Computed values

According to r²SCAN, antiperovskite Ti3InN has a net magnetic moment μ of 0.00 μB per atom.
According to r²SCAN, Al2CrS4 (I-4, #82) has a maximum spin moment within an atomic sphere of 3.36 μ_B.
At the r²SCAN+U level, Na2NiPdF8 (Cmmm, #65) shows a Weiss constant θ of -0.060 K.
At the r²SCAN level, CaYAuZn (P4mm, #99) shows a 3d-projected local density of states at the Fermi level per eV per calcium atom of 0.50, a 4d-projected local density of states at the Fermi level per eV per yttrium atom of 0.80, a 5d-projected local density of states at the Fermi level per eV per gold atom of 0.057 and a 3d-projected local density of states at the Fermi level per eV per zinc atom of 0.009.
According to r²SCAN+rVV10, SrPd2Bi2 (P21/m, #11) has an elastic stiffness C46 of -5.1 GPa.
At the r²SCAN+U level, Co2Ti3W(PO4)6 (R3, #146) shows a m_h* (ab plane) of 49 m_0 and a c-axis hole effective mass of 14 m_0.
At the r²SCAN level, La2Pt3Al5 (Ibam, #72) shows a reflectance at a wavelength of 450 nm of 48 %, a reflectance at a wavelength of 550 nm of 46 %, a reflectance at a wavelength of 633 nm of 47 % and a reflectance at a wavelength of 650 nm of 48 %.
At the r²SCAN level, Sc2Mg2Rh (I4/mmm, #139) shows an interband part of Im ε(ω) at a photon energy of 0.5 eV of 66, an interband part of Im ε(ω) at a photon energy of 0.75 eV of 46, an interband part of Im ε(ω) at a photon energy of 1 eV of 31, an interband part of Im ε(ω) at a photon energy of 1.25 eV of 28, an interband part of Im ε(ω) at a photon energy of 1.5 eV of 22 and an interband part of Im ε(ω) at a photon energy of 2 eV of 16.